Simulation summary

otherwise adsorbate-free Si(001)(2×1), band of the wag of SiH2 bonded to Ge and Si (one mode per cell) at the reacting site before the step SiH2* → SiH* + H* (bridging neighbouring atoms of two dimers in one row (Si and Ge)), 2.4 nm² cell by PBEsol -> band position (harmonic approximation) 603 cm⁻¹
diamond-cubic Ge in Fd-3m, Sb on Ge's site next to interstitial H, at the measured lattice, charge 0, C3v symmetry, local vibrational mode: the 2nd highest of 2, a bend or wag of H across its bond to Ge, 2-fold degenerate by HSE06 (remark: the cell may be too small) -> harmonic vibrational frequency (64-site supercell, single k-point) 832 cm⁻¹
(0001) face of beta-Si<sub>3</sub>N<sub>4</sub> carrying 6.0 NH<sub>2</sub> sites and 6.0 NH sites per nm², band of the antisymmetric C-H stretch of CH3 bonded to N (2 modes per cell) at the reacting site after the step N-H* + SiMe3(NMe2) → N-SiMe2(NMe2)* + CH4, 1.5 nm² cell by r2SCAN+rVV10 (remark: such values missed their lab check in r2SCAN+rVV10; the product may have lower forms) -> mean harmonic wavenumber weighted by IR intensity 3103 cm⁻¹, band position with Morse anharmonic correction 2977 cm⁻¹, ω<sub>harm</sub> (D in place of H) 2293 cm⁻¹
4H-silicon carbide, N atom occupying a C lattice site paired with H at an interstitial site, 4H polytype, charge 0, Cs symmetry, local vibrational mode: the highest of 4 by r²SCAN -> harmonic wavenumber ν̃ 1747 cm⁻¹, harmonic LVM frequency ω after D-for-H substitution at the defect 1257 cm⁻¹